- tantalum nitride [Fm-3m], randomly distributed Ta vacancies, concentration 6% on the tantalum sublattice, 2.9 per 100 sites overall, frozen ions, orientationally averaged: PBEsol + Kubo-Greenwood (remark: not checked against measurements; over 15% unsure, as the sampled cells differ; may be somewhat high, as the method gives the perfect crystal a resistivity too; the perfect host distorts too; part may come from the host's own distortion) residual electrical resistivity 60.3 μΩ-cm, ratio of residual resistivity ρ0 to defect content 21 μΩ cm per % of sites
- AlPd [P2_13], aluminum atoms randomly occupying palladium lattice sites, concentration 12% on the palladium sublattice, 6.2 per 100 sites overall, frozen ions, orientationally averaged: LDA + Kubo-Greenwood on PBEsol geometries (remark: not checked against measurements) residual electrical resistivity 73.2 μΩ-cm, ratio of residual resistivity ρ0 to defect content 12 μΩ cm per % of sites
- Pd2Si in the amorphous state, rapidly cooled from the melt, vibrations excluded: LDA + Kubo-Greenwood on PBEsol geometries (remark: the same calculation in r2SCAN missed its lab check on glasses; a learned potential made the glass) residual electrical resistivity 156 μΩ-cm
- tantalum carbide [Fm-3m], hydrogen atoms randomly occupying carbon lattice sites, concentration 6% on the carbon sublattice, 2.9 per 100 sites overall, frozen ions, orientationally averaged: r2SCAN + Kubo-Greenwood on PBEsol geometries (remark: not checked against measurements) residual electrical resistivity 32.9 μΩ-cm, ratio of residual resistivity ρ0 to defect content 11 μΩ cm per % of sites
- Al3Ni5 [Cmmm], aluminum atoms randomly occupying nickel lattice sites, concentration 10% on the nickel sublattice, 6.2 per 100 sites overall, frozen ions, orientationally averaged: PBEsol + Kubo-Greenwood (remark: not checked against measurements; may be somewhat high, as the method gives the perfect crystal a resistivity too) residual electrical resistivity 43.6 μΩ-cm, ratio of residual resistivity ρ0 to defect content 7.0 μΩ cm per % of sites
- copper dialuminide [I4/mcm], aluminum atoms randomly occupying copper lattice sites, concentration 9% on the copper sublattice, 2.9 per 100 sites overall, frozen ions, orientationally averaged: PBEsol + Kubo-Greenwood (remark: not checked against measurements; the extrapolation to zero broadening is over 20% unsure; may be somewhat high, as the method gives the perfect crystal a resistivity too) residual electrical resistivity 3.0 μΩ-cm, ratio of residual resistivity ρ0 to defect content 1.1 μΩ cm per % of sites
- amorphous W65O35, melt-quenched, atoms at rest: LDA + Kubo-Greenwood on PBEsol geometries (remark: the same calculation in r2SCAN missed its lab check on glasses; its elements have begun to separate, so it may depend on the cell's size; not fully relaxed; a learned potential made the glass) residual electrical resistivity 234 μΩ-cm
- hafnium nitride [Fm-3m], tantalum atoms randomly occupying hafnium lattice sites, concentration 6% on the hafnium sublattice, 2.9 per 100 sites overall, frozen ions, orientationally averaged: PBEsol + Kubo-Greenwood (remark: not checked against measurements; the extrapolation to zero broadening is over 20% unsure) residual electrical resistivity 6.6 μΩ-cm, ratio of residual resistivity ρ0 to defect content 2.3 μΩ cm per % of sites
- platinum silicide [Pnma], randomly distributed Si vacancies, concentration 6% on the silicon sublattice, 3.0 per 100 sites overall, frozen ions, orientationally averaged: LDA + Kubo-Greenwood on PBEsol geometries (remark: not checked against measurements; the perfect host distorts too; part may come from the host's own distortion) residual electrical resistivity 41.8 μΩ-cm, ratio of residual resistivity ρ0 to defect content 14 μΩ cm per % of sites
- hafnium disilicide [Cmcm], atomic site-swapping disorder, long-range order parameter S = 0.76, with 1 fully ordered and 0 fully disordered, static lattice, directionally averaged: r2SCAN + Kubo-Greenwood on PBEsol geometries (remark: not checked against measurements; the lattice partly rebuilt itself on relaxing) residual electrical resistivity 175 μΩ-cm
- RuAl [Pm-3m], randomly placed Ru atoms on Al sites, 6.1 per 100 lattice sites, or 12% of the Al sites, atoms at rest, averaged over directions: LDA + Kubo-Greenwood on PBEsol geometries (remark: not checked against measurements; run without spin, though such a defect may be magnetic) residual electrical resistivity 53.0 μΩ-cm, ratio of residual resistivity ρ0 to defect content 8.6 μΩ cm per % of sites
- Al3Pd2 [P-3m1], atomic site-swapping disorder, long-range order parameter S = 0.00, with 1 fully ordered and 0 fully disordered, static lattice, directionally averaged: r2SCAN + Kubo-Greenwood on PBEsol geometries (remark: not checked against measurements; the lattice partly rebuilt itself on relaxing; a cell changed shape, which a film might not allow; not fully relaxed) residual electrical resistivity 118 μΩ-cm
- Ta2N [P-3m1], randomly placed Al atoms on Ta sites, 12.1 per 100 lattice sites, or 18% of the Ta sites, atoms at rest, averaged over directions: r2SCAN + Kubo-Greenwood on PBEsol geometries (remark: not checked against measurements) residual electrical resistivity 96.4 μΩ-cm, ratio of residual resistivity ρ0 to defect content 8.0 μΩ cm per % of sites
- Hf2Si in the amorphous state, rapidly cooled from the melt, vibrations excluded: r2SCAN + Kubo-Greenwood on PBEsol geometries (remark: this method missed its lab check on glasses; not fully relaxed; a learned potential made the glass) residual electrical resistivity 205 μΩ-cm
- NiAl [Pm-3m], antisite disorder, long-range order parameter 0.75, where 1 is ordered and 0 random, atoms at rest, averaged over directions: PBEsol + Kubo-Greenwood (remark: not checked against measurements) residual electrical resistivity 36.3 μΩ-cm
- Mo80C20 in the amorphous state, rapidly cooled from the melt, vibrations excluded: r2SCAN + Kubo-Greenwood on PBEsol geometries (remark: this method missed its lab check on glasses; a learned potential made the glass) residual electrical resistivity 122 μΩ-cm